Computed values

## MgBe2S3 in R3m
HSE06 hybrid DFT results
calculated energy band gap: 3.5 eV

## monoclinic As2Se3
TASK results
calculated offset of the lowest direct gap above the band gap from the TASK meta-GGA: 0.28 eV

## ordered Rb0.5Na0.5NbSe2 in R3m
r2SCAN+rVV10 results
density: 5.79 g/cm³
energy relative to the most stable decomposition products: 32 meV/atom
cohesive energy: 4.47 eV per atom

## Sn19Ge4 in I-43m
r2SCAN meta-GGA results
net magnetization: 0.0 Bohr magnetons per atom

## Pb2Lu2O5 in P-4m2
r2SCAN meta-GGA results
bulk modulus B: 42 GPa

## RhSn in P-62m
DFT (PBEsol) results
formation energy: -0.5 eV per atom

## In7SnO12 in R-3
r2SCAN meta-GGA results
shear modulus G: 62 GPa
Young's modulus: 167 GPa

## Sc3B4O (0001) in P6_3/mmc
r2SCAN meta-GGA results
E_surf: 2.0 J m⁻²

## MnAl6C4 in P-3m1, (10-10) surface
r2SCAN meta-GGA results
vacuum work function: 3.8 eV

## Zr7MnCo12ZnInSn6 in R3m
r2SCAN meta-GGA results
maximum on-site magnetic moment: 3.49 μB
μ_0M_s: 0.06 T
absolute DOS spin polarization at E_F: 3 %
min(E_non-FM) − E_FM: -25 meV per magnetic atom

## BaAu6In4 in P-6
r2SCAN meta-GGA results
calculated energy band gap: 0.0 eV

## ordered CsIn0.5Ga0.5Te2 in Cc
r2SCAN+rVV10 results
density: 4.87 g/cm³
energy relative to the most stable decomposition products: 3 meV/atom
cohesive energy: 3.06 eV per atom

## Ra2Ni2Cu (0001) in P-3m1, NSP calculation
r2SCAN meta-GGA results
vacuum work function: 2.5 eV

## Sm3Ni6Sb5 in P-6
r2SCAN+rVV10 results
ρ × λ: 30.5 10⁻¹⁶ Ω m²
best-axis resistivity scaling figure of merit ρ_0 × λ: 13.0 10⁻¹⁶ Ω m²
ρ × λ (worst-case axis): 94.1 10⁻¹⁶ Ω m²
signed spin polarisation of the current (majority +, minority −): 0.00 %
ω_p,max/ω_p,mid: 3.3

## Nb2VO4 in Cm, double counting: following, bands: r2scan, kelvin: 600, wavelength: 633
r2SCAN+DMFT at 600 K with no U on the anions, paramagnetic, at long wavelengths results
DMFT refractive index n in the long-wavelength limit: 3.09

## Co4Be17Al3 in P-43m
phonons alone in PBEsol, at 300 K results
electron mean free path λ (300 K): 13.6 nm

## BiCuO2 in C2/c
r2SCAN+U results
V/N: 17 A^3/atom

## LiCo2Si in Fm-3m
r2SCAN meta-GGA results
V/N: 10 A^3/atom

## TiTa5W5B2 in Amm2, (113) surface
r2SCAN meta-GGA results
E_surf: 3.3 J m⁻²

## YTcRu in Ima2, spin-orbit: if heavy
r2SCAN with the coupling to phonons results
Sommerfeld coefficient γ (r2SCAN, SOC-corrected where applicable): 11.16 mJ/(mol K²)

## BeGaNS in P3m1
r2SCAN meta-GGA results
V/N: 13 A^3/atom

## Pb2LaAl3O8 in Pn-3m
r2SCAN meta-GGA results
net magnetization: 0.0 Bohr magnetons per atom

## InGa2P3 in I-4m2, temperature: 300
r2SCAN+rVV10 results
largest eigenvalue of κ_lat (r2SCAN, phonon BTE, T = 300 K): 55.01 W/m·K
average lattice thermal conductivity κ_L at 300 K without isotope scattering (Boltzmann transport equation, r2SCAN): 50.39 W/m·K
Γ_4ph/Γ_total of heat-carrying phonons at 300 K (r2SCAN, BTE): 20.3 %
phonon MFP at 50% of cumulative κ_L at 300 K from the Boltzmann transport equation with r2SCAN: 431.5 nm
phononic thermal conductivity κ_ph parallel to the crystallographic a axis at 300 K from the BTE at the r2SCAN level: 55.01 W/m·K
r2SCAN lattice thermal conductivity κ_L in the b direction at 300 K from the phonon Boltzmann equation: 55.01 W/m·K

## Cs2Na2Hf4Ge3O16 in Cmm2
r2SCANh results
calculated energy band gap: 5.0 eV